Calculated properties

Formula & Symmetry & Case & Method & Remark & Result \\
\hline
TiBi$_4$ & C2/c, No. 15 & - & HSE06 & - & density of states within about 0.2 eV of the Fermi level 0.494 states/eV per atom \\
NiAl$_2$ & I4/mmm, No. 139 & (100) slab, t$_{film}$ = 6.0 Å & mBEEF & doubtful & density of states within about 0.2 eV of the Fermi level 0.536 states/eV per atom \\
Ni$_8$InSn$_2$ & Immm, No. 71 & (001) slab, t$_{film}$ = 5.5 Å & HSE06 & - & density of states within about 0.2 eV of the Fermi level 0.411 states/eV per atom \\
CrTi$_2$Te$_4$ & C2/m, No. 12 & (110) slab, t$_{film}$ = 10.8 Å & PBEsol & - & density of states within about 0.2 eV of the Fermi level 0.680 states/eV per atom; spin polarisation near the Fermi level 22.75 %; largest spin moment on one atom 3.398 μB \\
Au$_2$Sn$_3$ & P6$_3$/mmc, No. 194 & (0001) slab, t$_{film}$ = 19.7 Å & SG4 & doubtful & density of states within about 0.2 eV of the Fermi level 0.437 states/eV per atom \\
LaNi$_2$In & R-3m, No. 166 & - & PBEsol & - & density of states within about 0.2 eV of the Fermi level 0.741 states/eV per atom; mean Fermi velocity 3.902 10⁵ m/s \\
ScNi & - & (110) film, about 9 Å thick, with Pt for the outermost Ni & PBEsol & - & density of states within about 0.2 eV of the Fermi level 0.656 states/eV per atom \\
MgCu$_3$Zn$_2$ & P6$_3$/mmc, No. 194 & (10-10) slab, t$_{film}$ = 7.2 Å & r²SCAN+D4 & - & density of states within about 0.2 eV of the Fermi level 0.281 states/eV per atom \\
ordered Sn$_{0.5}$Ge$_{1.5}$C & P3m1, No. 156 & - & r2SCAN & - & density of states within about 0.2 eV of the Fermi level 0.108 states/eV per atom \\
Ti$_5$Pd$_3$ & P4/mmm, No. 123 & - & r2SCAN & - & density of states within about 0.2 eV of the Fermi level 0.765 states/eV per atom \\
MgSc$_4$PdCu$_2$ & R-3m, No. 166 & (11-20) slab, t$_{film}$ = 11.7 Å & LDA & - & density of states within about 0.2 eV of the Fermi level 0.948 states/eV per atom \\
TiCoSi$_4$ & R-3m, No. 166 & (11-20) slab, t$_{film}$ = 7.2 Å & PBEsol & - & density of states within about 0.2 eV of the Fermi level 0.680 states/eV per atom \\
Pt$_5$Cu$_2$Ga & Pbam, No. 55 & (100) slab, t$_{film}$ = 10.7 Å & PBEsol & - & density of states within about 0.2 eV of the Fermi level 0.749 states/eV per atom \\
Ti$_2$W & I4/mmm, No. 139 & (110) slab, t$_{film}$ = 13.5 Å & r²SCAN+SOC & - & density of states within about 0.2 eV of the Fermi level 1.483 states/eV per atom \\
Sr$_4$In$_2$Ga & R-3m, No. 166 & (10-11) slab, t$_{film}$ = 14.3 Å & r²SCAN+D4 & - & density of states within about 0.2 eV of the Fermi level 0.945 states/eV per atom \\
HfTiTaPd & P4mm, No. 99 & (110) slab, t$_{film}$ = 4.6 Å & mBEEF & - & density of states within about 0.2 eV of the Fermi level 1.181 states/eV per atom \\
AuAg3 & Cmcm & (001) surface, 4.7 Å film & PBEsol & - & density of states within about 0.2 eV of the Fermi level 0.273 states/eV per atom \\
MoPt6Ni5 & - & (001) film, about 11 Å thick ({110} on the underlying tetragonal axes), with Fe for the outermost Ni & PBEsol & - & density of states within about 0.2 eV of the Fermi level 1.077 states/eV per atom; spin polarisation near the Fermi level -42.30 %; largest spin moment on one atom 3.103 μB \\
TaWN & P31m, No. 157 & (10-10) slab, t$_{film}$ = 18.0 Å & PBEsol & - & density of states within about 0.2 eV of the Fermi level 0.567 states/eV per atom \\
Pd3Bi & Pmma & (100) surface, 16.4 Å film & HSE06 & - & density of states within about 0.2 eV of the Fermi level 0.380 states/eV per atom \\
Ba$_2$Ca$_3$Ag$_2$ & C2/m, No. 12 & - & rev-vdW-DF2 & doubtful: it relaxed to a cell whose proportions differ from the given one's by over 8% & density of states within about 0.2 eV of the Fermi level 0.855 states/eV per atom; shear modulus (Hill average) 8.49 GPa; Young's modulus (Hill average) 22.29 GPa; Poisson's ratio (Hill average) 0.313; longitudinal speed of sound in a polycrystal 2.854 km/s; transverse speed of sound in a polycrystal 1.490 km/s \\
Ti$_3$MoGa$_2$ & P4/mmm, No. 123 & (110) slab, t$_{film}$ = 9.0 Å & r²SCAN+SOC & - & density of states within about 0.2 eV of the Fermi level 0.893 states/eV per atom \\
ScMo2Al4 & I4/mmm & (101) surface, 12.3 Å film & LDA & - & density of states within about 0.2 eV of the Fermi level 0.532 states/eV per atom \\
ordered Zr$_{0.5}$Ti$_{0.5}$MoC$_2$ & C2/m, No. 12 & - & PBEsol & - & density of states within about 0.2 eV of the Fermi level 0.337 states/eV per atom \\